Compound, Symmetry, Case, Functional, Remark, Result
TiW2O8, P-3m1, -, PET-OMat-S+D3(BJ) (machine-learned potential), -, lowest zone-center optical phonon frequency (negative if imaginary) 63.20 1/cm
NbGaF6, P312, "(0001) biaxial strain, ε = +1.6%", r²SCAN, doubtful: it relaxed to a cell whose proportions differ from the given one's by over 8%, atomic volume 18 Å³/atom
Mg2Sc2Ni, I4/mmm, "(001) biaxial strain, ε = -1%", r²SCAN, -, (001) out-of-plane strain 1.899 %
PbCrF6, R-3, -, r²SCAN, -, magnetization M 0.2 μB/atom